Calculated properties

(110)-oriented rutile TiO2 whose chlorinated surface holds 2.6 terminal and 2.6 bridging Cl ligands per square nanometre, etch step *TiCl2 + HF(g) → *TiCl2-F + H (on 1 O), where F is shared with Ti (HF splitting its H-F bond), site containing one Ti center with initial ligands O (1.83, 1.84, 1.96, 2.01 Å) and Cl (2.47, 2.50 Å), 1.15 nm² slab cell; ωB97M-V//r²SCAN+rVV10 (remark: not checked against measurements; a higher saddle may lie on the way; includes the strain of a crowded layer; sensitive to the slab's thickness; the saddle covers only a later part of the step); activation barrier (from the adsorbed state): 1.34 eV; transition-state energy (relative to the separated reactants): 0.44 eV
wurtzite ZnO in P63mc, Cu on Zn's site next to a vacancy of O, charge 0, spin 1/2, about Cs symmetry, nucleus: O with 1 Cu at 1.91 Å and 3 Zn at 2.00 Å, 1.91 Å from the atom with the most spin; r²SCAN on HSE06 geometries (remark: this charge is never the stable one); quadrupole coupling eQVzz/h of ¹⁷O: -3.10 MHz; net spin on the atom (in its Voronoi cell): 0.151 electrons
amorphous oxide with a metal composition of In:Ga:Zn = 1:3:2, O atom (bonded to 2 In and 2 Zn; 3.47 Å from the defect) at an O vacancy (charge 0; the missing O was bonded to 1 In, 1 Ga and 2 Zn; nearest metals In at 1.5 Å, Zn at 1.8 Å, Ga at 2.0 Å, Zn at 2.5 Å and Ga at 3.6 Å); HSE06 on r²SCAN geometries (remark: such values missed their lab check; a learned potential made the glass); quadrupole coupling C_Q of ¹⁷O: 2.06 MHz
the reactant complex of the gas-phase protolysis MoO2Cl2 + CH3C(O)OH → MoO2(CH3C(O)O)Cl + HCl, singlet; r²SCAN-D4//ωB97X-D3(BJ) (remark: not checked against measurements); enthalpy at 298 K relative to the separated reactants: -42.4 kJ/mol
hydroxylated monoclinic HfO2(-111), with 2.3 terminal OH and 2.3 bridging OH per nm², surface O atom (bonded to H and Hf, and to Al of the adsorbate; 0.1 Å above the adsorbate-free surface's top heavy atom) beside the adsorbed product of the step O-AlMeCl* + H2O → O-AlCl(OH)* + CH4 (earlier: AlMe2Cl monomer binds at O-H and loses Me as CH4), coverage 0.76 per nm²; PBEsol ΔSCF on r²SCAN+rVV10 geometries (remark: its lab check passed, but had no case like this; the product may have lower forms); core-level O 1s binding energy (from the vacuum level of the adsorbate-free surface, calibrated to one measured line): 537.67 eV; core-level O 1s binding-energy shift (relative to the substrate's own line): 2.32 eV
amorphous SiO2 with 4.1 OH per nm², O atom (in C12H28HfO4; bonded to C and Hf; O-C 1.41 Å, O-Hf 1.94 Å) of reacted Hf(OiPr)4 (split into C9H21HfO3 (on O) and C3H7O (on Si)), coverage 0.34 per nm²; HSE06 ΔSCF on r²SCAN+rVV10 geometries (remark: its lab check passed, but had no case like this; one small patch, and a learned potential made the glass; the surface is metastable, as it has a lower form; other products may be lower); core-level O 1s binding energy (from the vacuum level of the adsorbate-free surface, calibrated to one measured line): 535.68 eV; core-level O 1s binding-energy shift (relative to the substrate's own line): -2.49 eV
4H-SiC in P63mc, Cd on Si's site, 4H polytype, charge 0, spin 1, on the hexagonal site of Si, about Cs symmetry; HSE06 hybrid DFT; net spin on all the C atoms: 1.76 electrons; net spin on all the Cd atoms: 0.15 electrons; net spin on all the Si atoms: 0.09 electrons
ZrSi2 in Cmcm, V solute, chemical-potential range limited by precipitation of the pure elements or by vacancies forming spontaneously, without other compounds as competing phases; RPBE on r²SCAN geometries (remark: not checked against measurements); equilibrium activation energy of diffusion as an interstitial, from its most stable site (Zr-rich): 3.49 eV; equilibrium activation energy of diffusion as an interstitial, from its most stable site (Si-rich): 3.85 eV
substitutional Ga on an Hf site near the amorphous HfO2/amorphous InGaZn4O7 interface, d = 2.1 Å from interface 2 into a-HfO2, local coordination 8 × O; HSE06 hybrid DFT (remark: one site in one model; involves a charge at which the stack's own anions bond to each other; this method missed its lab check; includes rebonding); vertical level above valence band of amorphous InGaZn4O7 (charge +2 to +1): 2.91 eV; relaxation energy after the vertical transition (charge +2 to +1): 1.78 eV; mass-weighted displacement ΔQ between the charge states (+2/+1): 7.5 amu^½ Å
H-terminated Si(100)-(2×1) (one H per dimer atom), C atom (in C4H10O2Sb; bonded to 3 H and C; one of 2 alike) of the adsorbed product of the step Si-H* + Sb(OEt)3 → Si-Sb(OEt)2* + EtOH, adsorbed at an areal density of 0.85/nm²; r²SCAN+rVV10 (remark: the product may have lower forms); bond length C-H: 1.09 Å; bond length C-C: 1.51 Å; height above the adsorbate-free surface's top heavy atom: 4.0 Å
a-InGaO (In:Ga = 2:1), O atom (bonded to 2 In and 1 Ga at 1.81 to 2.17 Å), quenched structure 6, no defects; LAK on r²SCAN geometries (remark: such values missed their lab check; a learned potential made the glass); quadrupole coupling C_Q of ¹⁷O: 5.58 MHz
zinc-blende GaAs in F-43m, Ga on As's site next to Ga on As's site, charge 0, spin 1, about Cs symmetry, nucleus: Ga with 3 As at 2.44 to 2.45 Å and 1 Ga at 2.57 Å, 2.57 Å from the atom with the most spin, mean of 2 alike; r²SCAN on HSE06 geometries (remark: the ground state is unsure; the isotropic part lacks core polarization; in a test radical the isotropic part was over 25% off the all-electron value); isotropic ⁶⁹Ga hyperfine coupling a: 139 MHz; axial ⁶⁹Ga hyperfine coupling b (A∥ = a + 2b): 33.4 MHz
Cl diffusion in the Σ9 symmetric tilt grain boundary of fcc Cu with (221) boundary plane and [1-10] tilt axis; r2SCAN meta-GGA (remark: this method missed its lab check; may depend on the cell's width); migration barrier of the Cl interstitial or interstitialcy (along [1-10]): 0.40 eV
missing O atom near the Si(001) interface with nitrided SiO2, d = 5.4 Å from interface 1 into a-SiO2, local coordination 2 × Si; r2SCAN meta-GGA (remark: one site in one model; shallow levels aren't counted); stable charge across the gap of Si: 0.00 e
thermal ALD of iridium on Ir(111) from (1,5-cyclooctadiene)(cyclopentadienyl)iridium and H2O2, doses: 10 Pa for 2 s then 100 Pa for 10 s, with 5 s purges, cod: 1,5-cyclooctadiene; a mean-field microkinetic model on RPBE//rev-vdW-DF2 (worse than guessing on published processes) (remark: this model missed its lab check; the model has no sink for the precursor's carbon, so any that stays limits growth; etching; that may be false, as this functional puts deposition too far uphill; etching may be this functional's error); net Ir growth per cycle (100 °C): -0.36 atoms/nm²; net Ir growth per cycle (200 °C): -8.8 atoms/nm²; net Ir growth per cycle (300 °C): -62 atoms/nm²; net Ir growth per cycle (400 °C): -220 atoms/nm²
wurtzite AlN in P63mc, Zn–H complex (Zn_Al–H_i), charge +1, spin 1/2, about Cs symmetry, nucleus: N with 3 Al at 1.86 to 1.90 Å and 1 Zn at 1.89 Å, 3.35 Å from the atom with the most spin, mean of 2 alike; HSE06 hybrid DFT; principal ¹⁴N hyperfine value (smallest in size): -3.16 MHz; principal ¹⁴N hyperfine value (middle in size): -3.19 MHz; principal ¹⁴N hyperfine value (largest in size): 14.4 MHz; core-polarization part of the isotropic ¹⁴N hyperfine coupling: -5.86 MHz
an antiparallel bilayer of CdCl2 on GaSe in AbbA AcB stacking, sites lettered from the bottom, anions in capitals, strained to a common lattice; HSE06-D3(BJ) on r²SCAN+rVV10 geometries (remark: not checked against measurements); electrostatic potential step (vacuum above minus below): 26.2 mV
interstitial H in amorphous In-W oxide (In:W = 5:1), charge -1, as a hydroxyl whose O is bonded to In at 2.25 Å, In at 2.25 Å, In at 2.27 Å, with the next O 2.06 Å from H; r2SCAN meta-GGA (remark: a learned potential made the glass; this method's wavenumbers just missed their lab check); harmonic O-H stretch wavenumber: 3538 cm-1; O-H bond length: 0.979 Å; Bader charge of H: 0.62 e
carbon-doped GaP (F-43m) with a dopant concentration of 7.7×10²⁰ atoms/cm³ (3.12% of the phosphorus replaced), periodically doped with neutral impurities, r2SCAN cell parameters from before doping, excluding SOC; TASK on r²SCAN geometries (remark: not checked against measurements); Fermi level below the valence band edge: 0.221 eV; Fermi level below the conduction band edge: 2.593 eV
layered hexagonal GaN alloyed with Sr and Ti (25% and 25% of the cation sublattice, respectively), flat layers imposed, 0 GPa, Ga24Sr12Ti12N48 quasirandom supercell, single configuration; DFT-LDA (remark: not checked against measurements); energy relative to the wurtzite phase: 250.4 meV per formula unit
amorphous oxide with a metal composition of In:Ga:Zn = 3:2:1, O atom (bonded to 2 In and 1 Zn; 2.82 Å from the defect) at an O vacancy (charge 0; the missing O was bonded to 1 In, 1 Ga and 1 Zn; nearest metals Zn at 1.5 Å, Ga at 1.7 Å, In at 2.5 Å, In at 3.1 Å and Ga at 3.4 Å); HSE06 on r²SCAN geometries (remark: such values missed their lab check; a learned potential made the glass); quadrupole coupling C_Q of ¹⁷O: 4.24 MHz
bare bixbyite Sc2O3(111), top Sc atom (originally bonded to 5 O) carrying 3 CH3COO (the surface has 3 H on its O atoms), 1.67 nm² cell; r²SCAN+rVV10 (remark: a state may be metastable); Bader charge of the Sc atom: 2.09 e; total Bader charge of the ligands: -2.39 e; outward displacement of the Sc atom: 0.10 Å; length of the Sc atom's shortest bond to the surface: 1.93 Å; number of the Sc atom's remaining bonds to the surface: 3
the gas-phase ligand exchange SiH3N(CH3)2 + SnCl4 → SiH2ClN(CH3)2 + SnHCl3; PBE0-D3(BJ)//ωB97X-D3(BJ) (remark: not checked against measurements); activation enthalpy at 298 K (from separated reactants, singlet path): 71.8 kJ/mol
an O vacancy with added 2 H near the interface of orthorhombic Hf0.5Zr0.5O2(100) on amorphous SiO2, 5.9 Å into the orthorhombic Hf0.5Zr0.5O2 from interface 1; r2SCAN meta-GGA (remark: one site in one model; a metastable level in HSE06; the passivant doesn't stay bonded at the defect; the same calculation in HSE06 missed its lab check); transition level above valence band of orthorhombic Hf0.5Zr0.5O2 (+4/+3): 2.75 eV; transition level above valence band of orthorhombic Hf0.5Zr0.5O2 (+3/+2): 0.63 eV